Calculated properties

| Compound | Space group | System | Theory | Remark | Result |
|---|---|---|---|---|---|
| clean (2 × 1) Si(001) surface | - | band of the Si-H stretch of SiH bonded to three Si (one mode per cell) at the reacting site after the step GeH4(g) → GeH3* + H* (at the two atoms of one dimer (bare Si and bare Si)), 2.4 nm² cell | rev-vdW-DF2 | the product may have lower forms | harmonic frequency 2080 cm-1 |
| OH-terminated amorphous SiO2 (4.1 OH nm⁻²) | - | band of the bend of OH bonded to Si (the 3rd highest in wavenumber of 3 such; 4 modes per cell) at the reacting site before the step O-H* + SiMe3Cl → O-SiMe3* + HCl, 1.5 nm² cell | rev-vdW-DF2 | such values missed their lab check in r2SCAN+rVV10; one small patch, and a learned potential made the glass | intensity-weighted mean harmonic frequency 857 cm-1 |
| beta-silicon nitride | P63/m | pair made of magnesium at the silicon position and hydrogen in an interstitial position, charge 0, Cs symmetry, local vibrational mode: the highest of 3 found about its light atoms, mainly a stretch of N-H | r2SCAN | - | harmonic vibrational frequency 3303 cm-1; harmonic frequency with the defect's H replaced by D 2409 cm-1; harmonic LVM frequency for ¹⁵N instead of ¹⁴N at one nitrogen located 1.03 Å from the defect hydrogen 3296 cm-1 |
| alpha-alumina | R-3c | pair made of hydrogen in an interstitial position and the oxygen self-interstitial, charge -1, C1 symmetry, local vibrational mode: the 5th highest of 5 | r2SCAN | its lab check passed, but had no case like this; may lie within the host's longitudinal optical band | harmonic vibrational frequency 902 cm-1; harmonic LVM frequency with the defect's ¹⁶O replaced by ¹⁸O 895 cm-1 |
| hydroxylated monoclinic HfO2(-111), with 2.3 terminal OH and 2.3 bridging OH per nm² | - | band of the antisymmetric Mo-O stretch of O bonded to Hf and Mo (mixed with the bend of OH bonded to two Hf; 3 modes per cell) at the reacting site after the step O-H* + MoO2Cl2 → O-MoO2Cl* + HCl, 1.3 nm² cell | PBEsol | such values missed their lab check in r2SCAN+rVV10; the product may have lower forms | intensity-weighted mean harmonic frequency 852 cm-1 |